First-principles data

[r2SCAN] InAl2N3 (P3m1), at 4.5 GPa: lowest optical phonon at the zone centre (negative if imaginary) = 109.3 cm⁻¹, mean lattice thermal conductivity at 300 K = 93.95 W/(m K), lattice thermal conductivity across the c axis at 300 K = 116.7 W/(m K), lattice thermal conductivity along the c axis at 300 K = 48.57 W/(m K), mean lattice thermal conductivity at 300 K with a single isotope of each element = 94.58 W/(m K)
[r2SCAN] Cu2InAlS4 (I-42m), on the lattice of Cu2GaAlS4: lowest optical phonon at the zone centre (negative if imaginary) = 66.53 cm⁻¹
[HSE06] ScIn3GaN5 (R3m), -1.5% biaxial strain in the (0001) plane: lowest optical phonon at the zone centre (negative if imaginary) = 51.57 cm⁻¹
[r2SCAN] Mg3SSe2 (Immm), +2% biaxial strain in the (001) plane: lowest optical phonon at the zone centre (negative if imaginary) = 100.8 cm⁻¹, mean lattice thermal conductivity at 300 K = 4.023 W/(m K), mean lattice thermal conductivity at 300 K with a single isotope of each element = 4.064 W/(m K)
[HSE06] HfTiN2S (I4mm): lowest optical phonon at the zone centre (negative if imaginary) = 59.00 cm⁻¹
[PBEsol] Ba3MgO4 (Cmmm): lowest optical phonon at the zone centre (negative if imaginary) = -190.4 cm⁻¹, mean electronic relative permittivity = 4.336, long-wavelength refractive index (mean over directions) = 2.082
[PBEsol] Li3Lu2ScTe6 (P-31m): lowest optical phonon at the zone centre (negative if imaginary) = 64.56 cm⁻¹
[HISS] SrMg2In2 (I4/mmm): lowest optical phonon at the zone centre (negative if imaginary) = 52.62 cm⁻¹
[r2SCAN] γ-Ge3N4, +2% uniaxial strain along [001]: lowest optical phonon at the zone centre (negative if imaginary) = 147.6 cm⁻¹
[HISS] MgAlGaSnAs4 (I-4), at 2 GPa: lowest optical phonon at the zone centre (negative if imaginary) = 79.36 cm⁻¹
[r2SCAN] Ga2AlIn2Sb5 (R3m): lowest optical phonon at the zone centre (negative if imaginary) = 29.57 cm⁻¹
[r2SCAN] Al6N3PAs2 (P31m): lowest optical phonon at the zone centre (negative if imaginary) = 131.8 cm⁻¹
[PBEsol] Ta5Pt (C2/m), -0.75% biaxial strain in the (100) plane: lowest optical phonon at the zone centre (negative if imaginary) = 105.0 cm⁻¹
[PET-OMAD-S (machine-learned potential)] Ni2B (I4/mcm), -1.2% uniaxial strain along [001]: lowest optical phonon at the zone centre (negative if imaginary) = 149.9 cm⁻¹
[r2SCAN] HgZn4Se4Te (Imm2): lowest optical phonon at the zone centre (negative if imaginary) = 19.37 cm⁻¹, mean lattice thermal conductivity at 300 K = 2.094 W/(m K), mean lattice thermal conductivity at 300 K with a single isotope of each element = 2.152 W/(m K)
[PET-OMAD-S (machine-learned potential)] AgSbS (C2/m), at 3 GPa (remark: doubtful: it relaxed to a cell whose proportions differ from the given one's by over 8%): lowest optical phonon at the zone centre (negative if imaginary) = 48.08 cm⁻¹
[HSE06] CaIrRhO6 (P312) (remark: doubtful): lowest optical phonon at the zone centre (negative if imaginary) = -1763 cm⁻¹
[PBEsol] BeHg2O3 (Imm2): lowest optical phonon at the zone centre (negative if imaginary) = 18.00 cm⁻¹
[PBEsol] Zr3N2 (R-3m): lowest optical phonon at the zone centre (negative if imaginary) = 94.14 cm⁻¹
[PET-MAD-S 1.6+D3(BJ) (machine-learned potential)] PtCl3I (C2/m), -2.4% biaxial strain in the (001) plane: lowest optical phonon at the zone centre (negative if imaginary) = 53.10 cm⁻¹
[PBEsol] PbSiO4 (P222_1): lowest optical phonon at the zone centre (negative if imaginary) = -63.25 cm⁻¹
[MACE-MPA-0 (machine-learned potential)] MoAu3 (R-3m), on the lattice of MoPd3: lowest optical phonon at the zone centre (negative if imaginary) = 63.98 cm⁻¹
[SevenNet-0 (machine-learned potential)] Nb8Mn (I4/mmm): lowest optical phonon at the zone centre (negative if imaginary) = 66.81 cm⁻¹
[PBEsol] CaTl2GeSe4 (I-42m): lowest optical phonon at the zone centre (negative if imaginary) = 17.36 cm⁻¹